Simulation summary

* amorphous SiO2 surface model (OH coverage = 4.1 nm⁻²), band of the symmetric N-C stretch of CH3 bonded to N (mixed with the rock of CH3 bonded to N; 2 modes per cell) at the reacting site before the step O-H* + O-Hf(C5H5)(NMe2)2* → (O)2Hf(C5H5)(NMe2)* + HNMe2 (earlier: HfCp(NMe2)3 binds at O-H and loses NMe2 as HNMe2), slab model with a cell area of 1.5 nm²: rev-vdW-DF2 (remark: one small patch, and a learned potential made the glass) mean length of the stretching bonds 1.466 Å
* OH/H-terminated Si(100)-(2×1) (one of each per dimer, all OH on the same side of the dimer row), band of the O-H stretch of OH bonded to Si (2 modes per cell) at the reacting site before the step O-H* + Hf(NEtMe)4 → O-Hf(NEtMe)3* + HNEtMe, slab model with a cell area of 1.2 nm²: DFT (PBEsol) mean length of the stretching bonds 0.974 Å